Crystal  Case  Functional  Share of the mode's kinetic energy (on the defect's Si)  Share of the mode's kinetic energy (on an O 1.66 Å from the defect's Si, the higher in share of 2 such)  Share of the mode's kinetic energy (on an O 1.67 Å from the defect's Si)  Share of the mode's kinetic energy (on an O 1.65 Å from the defect's Si)  Share of the mode's kinetic energy (on an O 1.66 Å from the defect's Si, the lower in share of 2 such)
monoclinic HfO$_2$  ($\mathrm{Al_{Hf}}$–$\mathrm{Si_{Hf}}$) defect complex, charge -1, C1 symmetry, local vibrational mode: the 2nd highest of 3  DFT-r2SCAN  0.33  0.18  0.16  0.14  0.10